Task: estimate the r2SCAN+rVV10 result for initially bare rutile SnO2(110), after adsorbing 4.7 H per nm² (1.29 nm² cell) (remark: a rebuilt layer, which a real surface needn't reach; electrons probably enter the slab's conduction band, so it's sensitive to the cell and method; sensitive to the slab's thickness).
Answer: change in vacuum level on surface modification, aligned to the potential in the slab interior -2.04 eV